| Formula | Symmetry | System | Functional | Remark | Result |
|---|---|---|---|---|---|
| In2PAs | P-6m2 | (11-20) surface, 3.9 Å film | MS-B86bl | - | WF 5.35 eV |
| hexagonal tantalum tungsten sulfide TaWS$_{4}$ | P-6m2, #187 | neutral S vacancy ($\mathrm{V_{S}}$) (next to 3 W), 24-atom host supercell | rev-vdW-DF2 | - | electronic density of states near the Fermi level (within about 0.4 eV) 0.423 states/eV per atom |
| wolframite-type GaTaO$_{4}$ | - | - | SevenNet-0+D3(BJ) (machine-learned potential) | - | compression modulus 194 GPa |
| monoclinic Br1 Cs1 Hg1 I2 | P2$_{1}$/m, #11 | - | r2SCAN+SOC | doubtful | hole conductivity effective mass (directional harmonic mean) 1.340 m0 |
| intermetallic ZrNiAuAl | - | (10-10)-oriented slab, ≈11-Å-thick layer | HSE | - | WF 3.75 eV |
| trigonal sodium lithium lanthanum phosphide NaLi$_{2}$LaP$_{2}$ | P-3m1, #164 | - | PET-OMat-S+D3(BJ) (machine-learned potential) | - | formation enthalpy -1.01 eV per atom |
| orthorhombic intermetallic Ti$_{5}$VGa$_{6}$(001) | Immm, #71 | film thickness 17.5 Å | HSE | - | electronic density of states near the Fermi level (within about 0.2 eV) 0.431 states/eV per atom |
| tetragonal intermetallic Fe$_{3}$Co$_{2}$Ni$_{3}$ | P4mm, #99 | - | GGA-PBEsol | - | a-axis lattice constant 2.438 Å; c-axis lattice parameter 14.37 Å |